First-principles data

r²SCAN+rVV10 predicts that P(11$\bar{1}$) surface (No. 12) has a surface energy per unit area of 0.15 J m⁻².
PBEsol gives a (10$\bar{1}$) slab of Ti-V compound TiV$_5$ (No. 2) a surface energy per unit area of 2.76 J m⁻².